{"formula": "Cs2InGaSe4", "sg": "I-42m", "xc": "DFT (LDA)", "hole effective mass (harmonic mean over directions) [m_0]": 0.508}
{"formula": "monoclinic ScLi2SbS4", "sg": "C2/m, #12", "xc": "DFT (PBEsol)", "hole effective mass (harmonic mean over directions) [m_0]": 0.576}
{"formula": "monoclinic ordered Mg0.5Cd0.5Cu2SiSe4", "sg": "Pm, #6", "xc": "DFT (PBE)", "hole effective mass (harmonic mean over directions) [m_0]": 0.357}
{"formula": "cubic cesium thallium trichloride", "sg": "Fm-3m, #225", "case": "+2% strain along the [110] axis, no transverse cell relaxation", "xc": "rSCAN", "hole effective mass (harmonic mean over directions) [m_0]": 0.596, "energy relative to the unstrained structure [meV atom⁻¹]": 0.779, "longitudinal stress in uniaxial tension (+) or compression (−) [GPa]": 0.503}
{"formula": "rhombohedral YScO3", "sg": "R3c, #161", "case": "[0001] axis strained uniaxially by -2.25%", "xc": "DFT (r2SCAN)", "hole effective mass (harmonic mean over directions) [m_0]": 1.399, "energy relative to the unstrained structure [meV atom⁻¹]": 3.368, "longitudinal stress in uniaxial tension (+) or compression (−) [GPa]": -3.435}
{"formula": "alpha-magnesium sulfate", "xc": "LDA+U", "remark": "doubtful", "hole effective mass (harmonic mean over directions) [m_0]": 2.071}
{"formula": "hexagonal strontium titanate", "sg": "P63/mmc, #194", "xc": "AM05", "hole effective mass (harmonic mean over directions) [m_0]": 1.461}
{"formula": "rhombohedral MgPb6Se7", "sg": "R-3m, #166", "xc": "BLYP", "hole effective mass (harmonic mean over directions) [m_0]": 0.132}
{"formula": "BaCdOSe", "sg": "Pm", "xc": "DFT (r2SCAN)", "hole effective mass (harmonic mean over directions) [m_0]": 0.451}
{"formula": "tetragonal Pb3SnO4", "sg": "I4mm, #107", "xc": "rev-vdW-DF2", "hole effective mass (harmonic mean over directions) [m_0]": 2.908}
{"formula": "trigonal ordered HfS1.5Se0.5", "sg": "P3m1, #156", "case": "+3% biaxial strain parallel to (0001)", "xc": "PBE+D3(BJ)", "hole effective mass (harmonic mean over directions) [m_0]": 0.650, "energy relative to the unstrained structure [meV atom⁻¹]": 17.68, "average in-plane normal stress (+ tensile, − compressive) [GPa]": 4.345}
{"formula": "rhombohedral ordered Sc0.6In0.4N", "sg": "R-3m, #166", "case": "under 4 GPa pressure", "xc": "DFT (PBEsol)", "hole effective mass (harmonic mean over directions) [m_0]": 0.396}
{"formula": "orthorhombic yttrium(III) selenide", "sg": "Pnma, #62", "case": "+2% (001) biaxial strain, out-of-plane dimension fixed", "xc": "rev-vdW-DF2", "hole effective mass (harmonic mean over directions) [m_0]": 0.480, "energy relative to the unstrained structure [meV atom⁻¹]": 9.866, "average in-plane normal stress (+ tensile, − compressive) [GPa]": 3.164}
{"formula": "monoclinic Y2La4O9", "sg": "C2/m, #12", "case": "under 5 GPa pressure", "xc": "DFT (PBE)", "remark": "doubtful", "hole effective mass (harmonic mean over directions) [m_0]": 1.824}
{"formula": "rhombohedral ordered AlAs0.75Sb0.25", "sg": "R3m, #160", "case": "+2.4% biaxial strain parallel to (10-10)", "xc": "DFT (PBE)", "hole effective mass (harmonic mean over directions) [m_0]": 0.241}
{"formula": "tetragonal rubidium pertechnetate", "sg": "I41/a, #88", "case": "under 3 GPa pressure", "xc": "BLYP", "remark": "doubtful", "hole effective mass (harmonic mean over directions) [m_0]": 4.259}